{"formula": "clean AlN(11-20)", "case": "neutral Ca atom on Al's site, 1.07 nm² cell", "xc": "HSE06-D3(BJ)//r2SCAN+rVV10", "remark": "r2SCAN+rVV10 missed its lab check; includes a rearrangement of the surface; its electronic state is in doubt", "ΔE_seg from layer 5 to the surface layer (negative = favourable) [eV]": -3.40, "segregation energy from the fifth atomic layer to the second atomic layer (negative if favourable) [eV]": -1.06, "E(layer 3) − E(layer 5), negative if segregation is favourable [eV]": -0.49, "segregation energy from the fifth atomic layer to the fourth atomic layer (negative if favourable) [eV]": -0.43}